Computed values

| formula | space group | functional | result |
|---|---|---|---|
| CsGaC$_{2}$S$_{6}$ | R-3 | mBJ | hole mass (harmonic mean over directions) 1.789 m_e |
| ordered Rb$_{0.8}$K$_{0.2}$H | R-3m | GGA-PBEsol | lowest optical phonon at the zone centre (negative if imaginary) 33.87 cm⁻¹; mean electronic relative permittivity 2.943; long-wavelength refractive index (mean over directions) 1.715; birefringence (extraordinary less ordinary index) 0.002 |